Computed values

When Ga<sub>2</sub>Mn<sub>3</sub>CrHf<sub>6</sub>N<sub>2</sub> (space group #74) is calculated with DFT-r2SCAN, the bulk modulus K is 144 GPa.
Measurements on FeO (cubic wustite, Fm-3m) find a bulk modulus of 149 GPa (298 K, isothermal, nonstoichiometric Fe_xO with x = 0.90-0.98, fitted with pressure derivative 3.5, hydrostatic X-ray compression). When FeO (space group C2/c) is calculated with r2SCAN+U, the bulk modulus K is 152 GPa.
We ran r2SCAN+rVV10 on AgTiIO6 (space group P312) and found that its bulk modulus K is 89 GPa.
We ran r2SCAN+rVV10 on Bi<sub>2</sub>AcNa<sub>2</sub>KSe<sub>6</sub> (space group #12) and found that its bulk modulus K is 37 GPa.
We ran DFT-r2SCAN on Fe<sub>4</sub>Ti<sub>3</sub>Ge (space group #229) and found that its bulk modulus K is 216 GPa.
When Ga<sub>8</sub>MnMo (space group #221) is calculated with DFT-r2SCAN, the bulk modulus K is 98 GPa.
We ran DFT-PBEsol on Nb<sub>2</sub>Be<sub>2</sub>O<sub>7</sub> (space group #2) and found that its bulk modulus K is 165 GPa.
When AlNiO<sub>2</sub> (space group #11) is calculated with r2SCAN+U, the bulk modulus K is 177 GPa.
We ran DFT-r2SCAN on Th<sub>3</sub>P<sub>2</sub>N<sub>2</sub> (space group #166) and found that its bulk modulus K is 112 GPa.
When Fe3RhO6 (space group Ia-3) is calculated with r2SCAN+U, the bulk modulus K is 214 GPa.
We ran DFT-r2SCAN on Hf<sub>3</sub>O<sub>4</sub>H<sub>4</sub> (space group #13) and found that its bulk modulus K is 208 GPa.
We ran r2SCAN+D4 on BiCdLi (space group #216) and found that its bulk modulus K is 39 GPa.
When Mn<sub>3</sub>AgF<sub>8</sub> (space group #2) is calculated with r2SCAN+U, the bulk modulus K is 85 GPa.
We ran r2SCAN+rVV10 on MgCu<sub>2</sub>GeSe<sub>4</sub> (space group #7) and found that its bulk modulus K is 65 GPa.
In experiments on TiMnO3 (R3c), the bulk modulus is 158 GPa (LiNbO3 structure (TiMnO3-II), single crystal, isothermal, K' assumed 4, diamond anvil cell XRD). We ran r2SCAN+U on LiNbO3-type TiMnO<sub>3</sub> and found that its bulk modulus K is 171 GPa.
When LiCd2GaTe4 (space group I-42m) is calculated with r2SCAN+rVV10, the bulk modulus K is 36 GPa.